bare iridium (111) substrate, band of the antisymmetric deformation of CH3 bonded to Ga (mixed with the antisymmetric deformation of CH3 bonded to Ir; 4 modes per cell) at the reacting site after the step GaMe3 → GaMe2* + Me*, A_cell = 1.0 nm² | r²SCAN+rVV10 (remark: such values missed their lab check in r2SCAN+rVV10; the product may have lower forms) | harmonic wavenumber (intensity-weighted mean): 1417 cm-1 | harmonic wavenumber with D in place of H: 1027 cm-1
amorphous InGaZnO4 surface with 6.9 OH groups per nm², band of the antisymmetric deformation of CH3 bonded to Al (4 modes per cell) at the reacting site after the step O-H* + AlMe3 → O-AlMe2* + CH4, A_cell = 1.2 nm² | rev-vdW-DF2 (remark: such values missed their lab check in r2SCAN+rVV10; one small patch, and a learned potential made the glass; the product may have lower forms) | harmonic wavenumber (intensity-weighted mean): 1412 cm-1